CH3N(CH3)CH2CHNCH3 on the Al-terminated (100) surface of NiAl by optB88-vdW//rev-vdW-DF2 (remark: the same calculation in rev-vdW-DF2 missed its lab check on binding energies) => adsorption free energy in the harmonic approximation at 200 °C and 10 Pa -1.92 eV, adsorption free energy in the harmonic approximation at 300 °C and 10 Pa -1.59 eV, adsorption free energy in the harmonic approximation at 400 °C and 10 Pa -1.26 eV
CH3CH2CCH adsorbed on the Co/Si-terminated CoSi2(110) surface by r2SCAN+rVV10//rev-vdW-DF2 (remark: the same calculation in rev-vdW-DF2 missed its lab check on binding energies) => adsorption free energy in the harmonic approximation at 200 °C and 10 Pa -1.55 eV, adsorption free energy in the harmonic approximation at 300 °C and 10 Pa -1.26 eV, adsorption free energy in the harmonic approximation at 400 °C and 10 Pa -0.97 eV